Simulation summary

Compound; Symmetry; Method; Remark; Result
Ge2HfO4; P42/mbc; PBEsol; -; volume 15.5 Å³ per atom
K6O2S; P-31m; r²SCAN; without LO-TO splitting; top optical phonon 300 cm⁻¹